Computed values

r2SCAN+U gives Al<sub>2</sub>VO<sub>8</sub>As [C2, #5] a calculated E<sub>g</sub>^dir of 4.23 eV.
r²SCAN gives CaCO<sub>3</sub>-IIIb an energy above the convex hull of competing phases of 6 meV atom⁻¹.
r²SCAN gives IrMnZr<sub>2</sub>Si<sub>2</sub> [Pmc2<sub>1</sub>, #26] a bulk modulus B<sub>0</sub> of 169 GPa.
GGA-PBE gives Mg2As2O5 [C2/c] an E<sub>f</sub> of -1.90 eV atom⁻¹.
HSE gives VNbO<sub>5</sub> [P4/n, #85] a calculated E<sub>g</sub>^dir of 3.29 eV.
r2SCAN+rVV10 gives HoCsF<sub>4</sub> [C2/m, #12] a volume per atom of 19.6 Å3/atom.
r²SCAN gives CaLu4ON4 [I4/mmm] a density of 10.06 g/cm3, an energy above the convex hull of competing phases of 30 meV atom⁻¹ and a cohesive energy (E<sub>coh</sub>) of 6.41 eV atom⁻¹.
r²SCAN gives Pt<sub>5</sub>Zr<sub>2</sub>Sc<sub>2</sub>U [Cmcm, #63] a net spin moment of 0.00 μB/atom.
r²SCAN predicts that VW2Be3 [P63/mmc] has a volume per atom of 11.6 Å3/atom.
r2SCAN+U+rVV10 predicts that TiCrRb<sub>2</sub>Cl<sub>6</sub> [C2/c, #15] has a density of 3.06 g/cm3.
r2SCAN+rVV10 predicts that ThSe<sub>2</sub>O<sub>6</sub> [C2/c, #15] has a volume per atom of 15.9 Å3/atom.
r²SCAN predicts that Li<sub>2</sub>SiS<sub>3</sub> [Cmc2<sub>1</sub>, #36] has a volume per atom of 19.6 Å3/atom.